OsSi (Pm-3m), interstitial O next to a vacancy of Si by r2SCAN + defect scattering theory (remark: not checked against measurements; spin-orbit coupling would change it) -> dilute-limit defect resistivity per at.% 47.2 μΩ cm per at.%